* Pt2Se3Te3Ti in P3m1, #156, Cl substitutional on Te (site 3 of 3), substitution level 1/12: optPBE-vdW (remark: doubtful: it includes the strain energy of another functional's geometry) substitution energy -0.18 eV
* SiTaZr in P4/nmm, #129, (100) surface plane, film 3.8 angstroms in thickness: optB88-vdW density of states N(E) averaged over approximately EF ± 0.2 eV 1.147 states/eV per atom
* GeMn3Nb2 in R-3m, #166, Ta substitutional on Nb, 25% Ta-doped: LDA density of states N(E) averaged over approximately EF ± 0.4 eV 1.127 states/eV per atom, spin polarization ratio near the Fermi energy 38.19 %, total magnetic moment per cell 5.074 Bohr magnetons, highest spin moment of any atom 0.908 Bohr magnetons
* CoNiCu5 in C2/c: HSE06 density of states N(E) averaged over approximately EF ± 0.4 eV 0.252 states/eV per atom, spin polarization ratio near the Fermi energy -16.11 %, highest spin moment of any atom 1.952 Bohr magnetons
* D019 AlLa3: r2SCAN+SOC volume per atom 31.0 Å³ per atom
* MgPtPdAg in Pmmm, neutral Mg-on-Pt antisite, 32-atom cell, from the pure elements: MACE-MPA-0 (machine-learned potential) E_f -0.03 eV
* Nb8Pt, (110)-oriented film, slab thickness of about 14 Å: vdW-DF-cx vacuum work function 4.24 eV
* AsAuHLa in P3m1, #156, (11-20) surface plane, film 10.8 angstroms in thickness: sX-LDA theoretical Eg 0.26 eV
* AsGa2In2P3 in R3m, #160, neutral H interstitial defect, 48-atom supercell, referenced to the pure elements: BLYP (remark: doubtful: it includes the strain energy of another functional's geometry) E_f 1.64 eV
* LaPSZn in R-3m, #166, (11-20) surface plane, film 10.8 angstroms in thickness: HISS electron affinity χ 2.60 eV
* IS2SbSr in P21/m, #11: SevenNet-0 (machine-learned potential) lowest q = 0 optical phonon frequency ν_opt (minus sign if imaginary) -49.00 1/cm
* AlAs7In7P in Pmm2, #25, neutral P antisite on the In site (site 4 of 7), 32-site supercell: r²SCAN theoretical highest occupied to lowest unoccupied eigenvalue gap 0.000 eV
* CuAgGa4As2Te4 in C222: vdW-DF2 formation enthalpy -0.26 eV per atom
* Cu2GeHgSe2Te2 in Fmm2, #42: PBEsol density of states N(E) averaged over approximately EF ± 0.4 eV 0.169 states/eV per atom
* AsPtSb in P21/c, #14, (001) surface plane, film 12.5 angstroms in thickness: r²SCAN density of states N(E) averaged over approximately EF ± 0.2 eV 0.230 states/eV per atom
* Y2HfTi3Rh6 in I4mm: r²SCAN volume per atom 16.9 Å³ per atom
* BiSb3SeTe5 in Imm2, #44: r²SCAN volume per atom 31.7 Å³ per atom
* zinc metasilicate in Ibam, #72, Se substitutional on O (site 1 of 3), substitution level 1/24: r²SCAN substitution energy 3.48 eV
* BaSe2Te in C2/c, #15, neutral Te antisite on the Se site, 32-site supercell: HISS theoretical widest band gap in the vicinity of the Fermi level 1.159 eV, theoretical highest occupied to lowest unoccupied eigenvalue gap 1.159 eV
* Ag5IrSc6 in C2/m, #12, neutral Sc antisite on the Ag site (site 2 of 3), 36-site supercell: HISS density of states N(E) averaged over approximately EF ± 0.4 eV 0.537 states/eV per atom
* PdSe6WZr, neutral vacant Se site (site 2 of 6) in a sheet, 27-site supercell: r²SCAN z_max − z_min of the atomic positions 4.151 Å, average nearest-neighbor outward relaxation at the defect site 0.234 Å, maximum change in position of a host atom 1.081 Å
* As4Ga3In2P in Cm, #8: PBEsol+D3(BJ) theoretical highest occupied to lowest unoccupied eigenvalue gap 0.122 eV
* Co2Fe7 in P-3m1, #164, (10-10) surface plane, film 13.7 angstroms in thickness: optPBE-vdW density of states N(E) averaged over approximately EF ± 0.2 eV 0.778 states/eV per atom, spin polarization ratio near the Fermi energy -3.73 %, highest spin moment of any atom 2.768 Bohr magnetons
* AuBaGa2Mg in Imm2, #44, (100) surface plane, film 6.7 angstroms in thickness: r2SCAN+SOC vacuum work function 3.17 eV
* CsHg in P-1, #2: r²SCAN a-axis length 7.295 Å, lattice parameter b 7.598 Å, unit cell dimension c 7.688 Å
* NaC in Immm, Mg substituting for Na, 1 in 16: r2SCAN+D3(BJ)-ATM substitution energy 1.10 eV
* Ni3PdSc4 in R-3m, #166, (10-10) surface plane, film 3.9 angstroms in thickness: PBEsol vacuum work function 2.94 eV
* BaF6KV in P3m1, #156, neutral vacant F site (site 1 of 2), 27-site supercell: optB88-vdW total magnetic moment per cell 7 Bohr magnetons, highest spin moment of any atom 2.254 Bohr magnetons
* Cd5S2Te3 in Imm2: PET-OMat-S+D3(BJ) (machine-learned potential) (remark: without LO-TO splitting) highest optical phonon frequency at Γ 264 1/cm
* Ru4ScV3 in P4/mmm, #123, Ti substitutional on vanadium (site 2 of 3), substitution level 1/12: PET-OMat-S (machine-learned potential) substitution energy -1.07 eV
* Mo3Nb2Ta in Amm2, #38, (010) surface plane, film 6.4 angstroms in thickness: PBEsol density of states N(E) averaged over approximately EF ± 0.2 eV 1.359 states/eV per atom
* GaO3Sc in P63/mmc, #194, neutral Sc antisite on the Ga site, 30-site supercell: PBEsol average nearest-neighbor outward relaxation at the defect site 0.082 Å, maximum change in position of a host atom 0.148 Å